formula  system  theory  remark  free energy of the pre-reaction complex with respect to the isolated reactants at 25 °C [kJ mol⁻¹]  ΔG$_{TS1}$ vs. isolated reactants (Si–O bond making plus 2 H transfers, T = 25 °C) [kJ mol⁻¹]  Gibbs free energy of the intermediate (adduct) relative to the separated reactants at 25 °C [kJ mol⁻¹]  free energy of the second transition state (Si–O bond forming, Si–Si and O–O bonds breaking, hydrogen transfer) with respect to the isolated reactants at 25 °C [kJ mol⁻¹]  Gibbs energy ΔG of the post-reactive complex relative to the reactants at infinite separation (25 °C) [kJ mol⁻¹]
the aqueous oxidation of the Si-Si bond of SiH(OH)2-SiH3 (a cluster model of silicon) by H2O2 with HCl  3 further explicit waters, etchant at 1 mol/L, its parts already together, multistep oxidation  LC-ωPBE-D3(BJ)/SMD//B3LYP-D4  this method missed its lab check  8.3  53.6  42.1  111.7  -535.0